Calculated properties

| formula | method | remark | result |
|---|---|---|---|
| NaInSe2(10-14) (R-3m) deposited on As2Se3(010) (P2_1/c) | r²SCAN+rVV10 | - | ideal work of separation 0.34 J/m²; d_min (film–substrate) 2.98 Å; interface dipole barrier -0.20 eV |
| single-layer PtTe2/Mo(111) | r²SCAN+rVV10 | the sheet didn't stay whole | rigid work of separation 2.688 J/m²; sheet-to-surface distance 1.826 Å; WF of the contact 4.059 eV; VL shift on addition of the two-dimensional layer 0.639 eV |